1. triclinic CuNb2S5O [P1, No. 1], uniaxial strain ε = +4.5% along [010]: r²SCAN lowest optical phonon at the zone centre (negative if imaginary) 82.03 cm⁻¹
2. TiS2 [R3m], on the lattice of TiSe2: HSE06+D3(BJ) lowest optical phonon at the zone centre (negative if imaginary) 113.5 cm⁻¹
3. cubic Ni [Pm-3n, No. 223]: PET-OMat-S (machine-learned potential) lowest optical phonon at the zone centre (negative if imaginary) 82.25 cm⁻¹
4. trigonal MgCdSSe [P3m1, No. 156], at 1 gigapascals: PBEsol lowest optical phonon at the zone centre (negative if imaginary) 25.79 cm⁻¹
5. orthorhombic Mo2In3Sb (molybdenum indium antimonide) [Fmm2, No. 42]: PBEsol lowest optical phonon at the zone centre (negative if imaginary) 91.89 cm⁻¹
6. Pb3CaTe4 [Cmmm]: GFN1-xTB (tight binding) lowest optical phonon at the zone centre (negative if imaginary) 26.80 cm⁻¹
7. orthorhombic CoNiGeSi [Pmn21, No. 31]: PBEsol lowest optical phonon at the zone centre (negative if imaginary) 123.8 cm⁻¹
8. rhombohedral In2Ga3P3As2 [R3m, No. 160], +1.5% (11-20) biaxial strain, out-of-plane dimension fixed: MACE-MPA-0+D3(BJ) (machine-learned potential) lowest optical phonon at the zone centre (negative if imaginary) 38.65 cm⁻¹
9. WRu3 [P4/mmm]: PBEsol lowest optical phonon at the zone centre (negative if imaginary) 104.7 cm⁻¹, resistivity from phonons at 300 K (in the basal plane) 14.51 μΩ cm, resistivity from phonons at 300 K (along c) 22.19 μΩ cm, electron-phonon coupling constant λ 0.758, electrons' mean free path at 300 K 4.360 nm
10. tetragonal SrMo2Si2C [P4/mmm, No. 123]: HSE06 lowest optical phonon at the zone centre (negative if imaginary) 140.8 cm⁻¹
11. tetragonal Ta-Ni-Ir compound TaNiIr2 [I-4m2, No. 119]: r²SCAN lowest optical phonon at the zone centre (negative if imaginary) 99.89 cm⁻¹
12. AgCu5Sn2 [Amm2]: PBEsol lowest optical phonon at the zone centre (negative if imaginary) 60.92 cm⁻¹